DFT results

Crystal	Space group	Case	Functional	Remark	Formation energy [eV]
Bi₂Mg₂KRb	P4mm	neutral antisite K on the Rb sublattice, 24-atom supercell, elemental reference states	PET-OMat-S (machine-learned potential)	-	-0.03
Zn₂AgMg	I4̄m2	neutral antisite Zn on the Ag sublattice, 32-atom supercell, elemental reference states	r2SCAN	-	0.27
RhCu5	Cmmm	neutral Rh-on-Cu antisite (site 3 of 3), 36-atom cell, Cu-rich	PET-OMat-S (machine-learned potential)	-	0.17
ScMg₇	I4/mmm	neutral antisite Mg on the Sc sublattice, 72-atom simulation cell, Mg-rich chemical potentials	PET-MAD-S 1.6 (machine-learned potential)	-	0.17
Mo₃TiTe₈	P6̄m2	neutral Te vacancy defect (site 1 of 4), 36-atom supercell, elemental reference states	rVV10	-	2.12
NbPtPd4	Cmmm	neutral Pt vacancy, 36-atom cell, from the pure elements	PBEsol	-	2.01
GaPt₁₂Y₃	P4/mmm	neutral Pt vacancy defect (site 5 of 5), 32-atom supercell, elemental reference states	PBEsol	-	1.36
MoTa₄Se₁₀	Cm	neutral Ta vacancy defect (site 1 of 4), 45-atom supercell, elemental reference states	rev-vdW-DF2	doubtful: it includes the strain energy of another functional's geometry	4.15
InPdZr₆	Pm3̄	neutral antisite Zr on the In sublattice, 32-atom supercell, elemental reference states	PBEsol	-	1.47
Ge₅Si₄C	Cm	neutral Si vacancy defect (site 3 of 4), 30-atom supercell, elemental reference states	r²SCAN+SOC	doubtful: it includes the strain energy of another functional's geometry	0.88
Al₂PtBa	Cmcm	neutral Ba vacancy defect, 32-atom supercell, elemental reference states	MACE-MPA-0 (machine-learned potential)	-	2.10
Y₆As₂Sb₃Bi	P1̄	neutral Y vacancy defect (next to 2 As, 1 Bi and 3 Sb), 36-atom supercell, elemental reference states	OFR2	doubtful: it includes the strain energy of another functional's geometry	5.19
Sn₄IrPd₃La₂	P4̄m2	neutral La vacancy defect, 30-atom supercell, elemental reference states	PBEsol	-	4.11
Pt₃CaB	P6̄m2	neutral antisite Ca on the Pt sublattice, 30-atom supercell, elemental reference states	HSE06	doubtful: it includes the strain energy of another functional's geometry	2.47
SnCaBa₂Te₄	P2/m	neutral Te vacancy defect (next to 3 Ba, 2 Ca and 1 Sn), 32-atom supercell, elemental reference states	HSE06	doubtful: it includes the strain energy of another functional's geometry	3.80
Al₆CuNiPt₂	P3m1	neutral Pt interstitial, 30-atom supercell, elemental reference states	PET-MAD-S 1.6 (machine-learned potential)	-	-1.78